- Pd3PtGe4 (space group Pm), shear strain of +2.25% between the [100] and [010] directions: r2SCAN DOS within ~0.2 eV of E_F 0.252 states/eV per atom, E(ε) − E(0) 1.894 meV/atom, shear stress τ 1.663 GPa
- Al4Cu5 (space group I4/mmm), -2% uniaxial deformation along [100]: mBEEF DOS within ~0.2 eV of E_F 0.304 states/eV per atom
- W2Si3 (space group C2/m): r2SCAN DOS within ~0.2 eV of E_F 0.418 states/eV per atom
- PtPd6 (space group C2/m), fixed Rh6Pt cell: MS1 DOS within ~0.2 eV of E_F 1.736 states/eV per atom
- V2TaSi6 (space group C222): SG4 DOS within ~0.2 eV of E_F 0.491 states/eV per atom
- GeSi7 (space group R-3m): LDA+SOC DOS within ~0.2 eV of E_F 0.443 states/eV per atom
- platinum monoboride (PtB) (space group Cmcm), fixed NiB cell: r2SCAN DOS within ~0.2 eV of E_F 0.164 states/eV per atom, mean carrier speed at the Fermi energy 9.317 10⁵ m/s
- GaInFe6B (space group P-6), ferromagnetically ordered: r2SCAN DOS within ~0.2 eV of E_F 0.573 states/eV per atom, spin polarization near E_F -69.92 %, largest atomic spin magnetic moment 2.771 μB
- W2Ti2C3 (space group R3m): r2SCAN DOS within ~0.2 eV of E_F 0.422 states/eV per atom
- PbCo7 (space group I4/mmm): r²SCAN+SOC DOS within ~0.2 eV of E_F 0.902 states/eV per atom, largest atomic spin magnetic moment 1.844 μB, maximum absolute local orbital moment 0.081 μB
- L12 TaCo3 (space group Pm-3m): MS0 DOS within ~0.2 eV of E_F 0.535 states/eV per atom, mean carrier speed at the Fermi energy 3.228 10⁵ m/s
- cubic VSrO3 (space group Pm-3m): PBEsol DOS within ~0.2 eV of E_F 0.319 states/eV per atom